DFT results

compound & system & method & remark & thermodynamic transition level ε(+2/+1) referenced to the valence band maximum of monoclinic HfO$_{2}$ [eV] \\
\hline
missing O atom with 2 F atoms added, near the boundary of monoclinic HfO$_{2}$(001) on amorphous SiO$_{2}$ & within monoclinic HfO$_{2}$, 0.7 Å away from interface no. 1 & hybrid DFT (HSE06) & one site in one model; a metastable level; includes a wider rearrangement of the stack; involves a charge at which the stack's own anions bond to each other; this method missed its lab check & 1.26 \\